We ran DFT-HSE06 on Ru2CoAgAl6 (Amm2) (at 20 GPa) and found that its calculated band gap is 0.00 eV.

When K4CuP2 (R-3m) is calculated with DFT-HSE06, the calculated band gap is 0.00 eV.

We ran DFT-HSE06 on PdAg2Te (Cmcm) and found that its calculated band gap is 0.00 eV.

When V7Mo (I4/mmm, no. 139) is calculated with DFT-PBEsol, the calculated band gap is 0.00 eV.

We ran DFT-r2SCAN on MgMn7S4Se4 (P3m1, no. 156) (remark: not the ground state) and found that its calculated band gap is 0.86 eV.

We ran DFT-HSE06 on Sr4Sb2Se (I4/mmm) and found that its calculated band gap is 1.17 eV.

We ran DFT-r2SCAN on Ga5Al2P5Sb2 (R3m, no. 160) (keeping the Ga5Al2As5Sb2 lattice) and found that its calculated band gap is 0.00 eV.

We ran rev-vdW-DF2 on Hf2ZrNbS8 (P3m1, no. 156) and found that its calculated band gap is 0.00 eV.

When GdOCl (P4/nmm, no. 129) is calculated with DFT-r2SCAN, the calculated band gap is 4.24 eV.

We ran DFT-HSE06 on RhPdIn2 (P4/mmm, no. 123) (initially P4/mmm, polymorph 1) and found that its calculated band gap is 0.00 eV.

We ran DFT-PBEsol on antiperovskite La3InN (Pm-3m, no. 221) (+3% isotropic strain within the (001) plane) and found that its calculated band gap is 0.00 eV.

We ran DFT-PBEsol on CsIn5S8 (C2/m, no. 12) and found that its calculated band gap is 1.37 eV.